Calculated properties

At the PBEsol level, defect zinc-blende Si$_{3}$P$_{4}$ (remark: doubtful: the gap is so narrow that the bands may be crossed or inverted) shows a theoretical E$_{g}$^dir of 0.373 eV.